Simulation summary

Within r2SCAN+rVV10, a neutral Ga atom on Si's site in 4H-SiC(000-1) with hydrogen surface termination (cell area 0.98 nm²) (remark: a state is metallic, and so sensitive to the k-mesh) is found to have a mean length of the Ga atom's bonds to the host (in the second atomic layer) of 2.00 Å, a mean length of the Ga atom's bonds to the host (in the fourth atomic layer) of 2.00 Å and a mean length of the Ga atom's bonds to the host (in the sixth atomic layer) of 2.00 Å.
A neutral Ga atom on Si's site in clean Si(001)-2×1 (2.36 nm² cell) was studied in r2SCAN+rVV10, where its mean length of the Ga atom's bonds to the host (in the ninth atomic layer) equals 2.38 Å.
The reaction Ga (adatom) + Sb (top layer) → Ga (top layer) + Sb (adatom) (incorporation of an adatom) on clean Si(001)-2×1, with its top layer of Sb (cell area 2.36 nm²) was studied in r2SCAN+rVV10, where its mean length of the Ga atom's bonds to the host (as an adatom) equals 2.67 Å and its mean length of the Ga atom's bonds to the host (in the top layer) equals 2.42 Å.